Simulation summary

Task: estimate the r2SCAN+rVV10 result for potassium trithiostannate (P1̄, No. 2).
Answer: formation energy -1.10 eV/atom